Calculated properties

Task: estimate the scalar-relativistic ωB97M-V result for the Fe + Pb system (two neutral atoms in free space) (lowest state found, impact parameter b = 0, vs. Ecm) (remark: not checked against measurements; lacks spin-orbit coupling, which matters here).
Answer: internuclear separation at closest approach for E = 1 eV 2.028 Å, internuclear separation at closest approach for E = 3 eV 1.900 Å, internuclear separation at closest approach for E = 10 eV 1.685 Å, internuclear separation at closest approach for E = 30 eV 1.440 Å and internuclear separation at closest approach for E = 100 eV 1.153 Å

Task: estimate the r2SCAN result for interstitial H in amorphous In-Ga-Zn-O with an In:Ga:Zn atomic ratio of 1:3:6 (sample #7 (154 atoms), Fermi level at the CBM, relative to ½H2) (remark: a learned potential made the glass; not checked against measurements; includes a lasting rearrangement of the glass).
Answer: formation energy of a hydroxyl with two nearby trapped electrons at the most stable site in charge state -1 0.13 eV

Q: What does RPBE//r²SCAN+rVV10 give for the reaction HF(g) → HF(surface, split or whole) on HF/β-Ga2O3(010) (reconstructed, initially bare, HF coverage 5.1 nm⁻²) (surface unit cell of 1.37 nm²) (remark: not checked against measurements; a rebuilt layer, which a real surface needn't reach)?
A: The mean differential reaction energy over the range from zero to this coverage is -1.24 eV and the mean differential reaction energy over the coverage step from 2.9 per nm² to this coverage is -0.95 eV.

Task: estimate the ωB97M-V//ωB97X-D3(BJ) result for cleavage of free HfOF⁺ into HfF and O with the charge retained on the O fragment (remark: not checked against measurements).
Answer: energy of dissociation at 0 K 13.08 eV